Simulation summary

DFT (r2SCAN) gives a (0001)-oriented surface of TaIr$_{3}$Pd$_{2}$ in P$\bar{3}$m1, trigonal a surface energy of 1.50 J/m2. r2SCAN+D4 predicts that Li$_{4}$C$_{24}$O$_{15}$N$_{4}$H$_{24}$Te in P1, triclinic has a bulk modulus of 22 GPa. DFT (r2SCAN) predicts that a He$_{\mathrm{i}}$ center in Sc$_{2}$WC$_{2}$ in C2/c, monoclinic has a change of the cell's net moment with one He atom added of 0.00 μB. the study of a defect in HSE06 (with r2SCAN's lattice and size correction) gives a Cu$_{\mathrm{Ga}}$ center in Zn$_{2}$GaPN$_{4}$ in P2$_{1}$, monoclinic a defect's donor level by HSE06, below the conduction-band bottom of 3.87 eV, a defect's acceptor level by HSE06, above the valence-band top of 0.71 eV and a defect's deepest level by HSE06, from the nearer band edge of 1.26 eV. DFT (r2SCAN) gives CoPt$_{2}$B$_{2}$ in R$\bar{3}$m, rhombohedral a net magnetic moment of 0.00 μB/atom. r2SCAN+rVV10, against HSE06's band edges predicts that a N$_{\mathrm{O}}$ center in (COS)(CO$_{2}$)$_{7}$ in R3, rhombohedral has a defect's deepest level, from the nearer band edge of 2.16 eV, a peak energy of the acceptor's emission of 1.69 eV and a defect's classical barrier to capture of 1.55 eV. DFT (r2SCAN) gives Sr$_{3}$Ca$_{3}$RhPd$_{2}$ in P$\bar{6}$2m, hexagonal a bulk modulus of 37 GPa. r2SCAN+rVV10 predicts that dry ice (carbon dioxide) has a density of 1.81 g/cm³, an energy above competing phases of -217 meV/atom and a cohesive energy of 5.85 eV/atom. As measured, CO2 (Pa-3) has a density of 1560 kg/m³ (dry ice). a learned potential, harmonic, on a structure that the potential relaxed and DFT didn't predicts that V₁₆Zn₆GdNaO₄₈ in C2, monoclinic has a lowest optical phonon at Γ (negative if imaginary) by a learned potential of -76 cm⁻¹, a highest phonon at Γ without the LO shift by a learned potential of 983 cm⁻¹, a lowest phonon among the waves that double the cell (negative if imaginary) by a learned potential of -74 cm⁻¹, a most imaginary phonon (negative, or 0 if there is none) by a learned potential of -76 cm⁻¹ and a top of the phonon spectrum by a learned potential of 987 cm⁻¹. DFT (r2SCAN) predicts that Mg3Sc2GeS4 in C2/m has a formation energy of -1.55 eV/atom. DFT (PBEsol) predicts that Sc$_{7}$Pd$_{39}$BeSn$_{8}$Si in Imm2, orthorhombic has a bulk modulus of 152 GPa. r2SCAN+rVV10 gives ZnSnBi$_{2}$ in I$\bar{4}$2d, tetragonal a formation energy of 0.08 eV/atom. DFT (r2SCAN) predicts that cobalt aluminide in P2$_{1}$3, cubic has a volume of 12.0 Å³/atom. DFT (r2SCAN) predicts that a (010)-oriented surface of monoclinic indium niobate has a surface energy of 0.90 J/m2. DFT (LDA) predicts that ScZrW$_{2}$MoC$_{5}$ in Pm, monoclinic has a formation energy of -0.48 eV/atom. r2SCAN+rVV10 predicts that Na$_{2}$AuAs in Cmcm, orthorhombic has a net magnetic moment of 0.00 μB/atom.